Simulation summary

Q: What does LAK give for La3Cd2As6 in C2/m, No. 12 (r2SCAN-optimized geometry with lattice parameters b < c < a)?
A: The ρ×λ figure of merit (constant mean free path, from the isotropic average of the conductivity tensor) is 38.4 ×10⁻¹⁶ Ω m².